{"compound": "cubic Zr6PtPd", "space_group": "Pm-3, no. 200", "system": "neutral antisite zirconium on the platinum sublattice, 32-site supercell", "method": "r²SCAN", "mean outward NN displacement Δr around the defect [angstrom]": 0.069, "maximum host-atom displacement [angstrom]": 0.077}
{"compound": "trigonal TaMo2Se2Te4", "space_group": "P3m1, no. 156", "system": "neutral antisite molybdenum on the tantalum sublattice, 36-site supercell", "method": "r²SCAN+rVV10", "mean outward NN displacement Δr around the defect [angstrom]": -0.026, "maximum host-atom displacement [angstrom]": 0.043}